Simulation summary

At the vdW-DF3-opt1 level, Pd2AuZn3 (space group P4/mmm) (+1.5% biaxial strain in the (001) plane) shows an average volume per atom of 14.4 Å3/atom.